With GGA-PBEsol, we obtain for the scandium nickel telluride Sc₇Ni₂Te₂ (Imm2) an a-axis lattice constant of 3.620 angstrom, a unit-cell edge length b of 14.26 angstrom, a lattice constant c of 8.856 angstrom, a theoretical density of 4.992 g/cc and a mean NN distance of 2.686 angstrom.
With HSE06, we obtain for V₂OH₂F₂ (C2/c) (applied [010]–[001] shear of +2.4%) a net spin moment of 0.57 μ_B/atom.
With WC, we obtain for YPd₄Cu₂Ga intermetallic (R-3m) (remark: doubtful: it includes the strain energy of another functional's geometry) an E_f of -0.54 eV per atom.
With r²SCAN, we obtain for Ti4CuNi (P4/mmm) an atomic volume of 14.8 Å3/atom.